crystal & space group & case & functional & result \\
\hline
Zr3ScN4 & Pm-3m, No. 221 & (100)-oriented surface & r2SCAN & Ead of H using r²SCAN -0.37 eV; Ead of N using r²SCAN 0.32 eV; E_ads(H) − E_ads(N) (r2SCAN) -0.68 eV \\
Sc5Au4Tl & R-3m & (11-20) surface, slab: large & r2SCAN & Ead of H using r²SCAN -0.764 eV; E_ads of CO (r2SCAN) -1.63 eV; r2SCAN adsorption energy of H relative to that of CO 0.87 eV \\
Ru2IrO6 & P321 & (11-21) surface & r2SCAN & Ead of H using r²SCAN -1.42 eV; E_ads of CH3 (r2SCAN) -0.27 eV; r2SCAN adsorption energy of H relative to that of CH3 -1.16 eV \\
In2GeS & I-42d, No. 122 & (110)-oriented surface & r2SCAN & Ead of H using r²SCAN 0.19 eV; E_ads of CH3 (r2SCAN) 0.70 eV; r2SCAN adsorption energy of H relative to that of CH3 -0.51 eV \\
Co5Fe11 & P4/mmm, No. 123 & (110)-oriented surface & r2SCAN & Ead of H using r²SCAN -0.73 eV; Ead of S using r²SCAN -2.65 eV; E_ads(H) − E_ads(S) (r2SCAN) 1.91 eV \\
Zr3O2 & R-3c & (11-23) surface & r2SCAN & Ead of H using r²SCAN -1.22 eV \\
Hf3Ge2 & P4/mbm, No. 127 & (001)-oriented surface, slab: large & r2SCAN & Ead of H using r²SCAN -1.18 eV \\
Ge2SiAs3 & C2/m & (20-1) surface & r2SCAN & Ead of H using r²SCAN 1.51 eV; Ead of N using r²SCAN 1.81 eV; E_ads(H) − E_ads(N) (r2SCAN) -0.294 eV \\
Ti2SiC & P63/mmc & (10-10) surface, slab: large & r2SCAN & Ead of H using r²SCAN -0.116 eV \\
Cu2ZnSnSe2S2 & Fmm2 & (100) surface & r2SCAN & Ead of H using r²SCAN 0.28 eV; Ead of Cl using r²SCAN -0.98 eV; E_ads(H) − E_ads(Cl) (r2SCAN) 1.26 eV \\
Ga2Ni9Mn & P4/mmm, No. 123 & (113)-oriented surface & r2SCAN & Ead of H using r²SCAN -0.79 eV; Ead of Cl using r²SCAN -1.80 eV; E_ads(H) − E_ads(Cl) (r2SCAN) 1.01 eV \\
OsNiSb4 & P21, No. 4 & (001)-oriented surface, slab: large & r2SCAN & Ead of H using r²SCAN -0.50 eV; Ead of O using r²SCAN 0.94 eV; E_ads(H) − E_ads(O) (r2SCAN) -1.44 eV \\
CuZrGeAs & P4/nmm, No. 129 & (112)-oriented surface & r2SCAN & Ead of H using r²SCAN -0.73 eV; Ead of Cl using r²SCAN -1.94 eV; E_ads(H) − E_ads(Cl) (r2SCAN) 1.21 eV \\
Ti3N & R-3c & (0001) surface, slab: large & r2SCAN & Ead of H using r²SCAN -1.42 eV \\
NiIr3 & I4/mmm & (112) surface & r2SCAN & Ead of H using r²SCAN -0.575 eV \\
CoFeMn14 & P4/mmm, No. 123 & (001)-oriented surface & r2SCAN & Ead of H using r²SCAN -0.57 eV; Ead of N using r²SCAN -1.99 eV; E_ads(H) − E_ads(N) (r2SCAN) 1.42 eV \\